DFT results

Crystal & Symmetry & System & Functional & Remark & Density of states within about 0.4 eV of the Fermi energy [states/eV per atom] \\
\hline
TiVCo$_{2}$Si$_{2}$ & P2$_{1}$/m, No. 11 & -2% biaxial strain in the (001) plane & PBE & doubtful: the average over energy may be far from the value at the Fermi level itself, and can even change the other way & 0.732 \\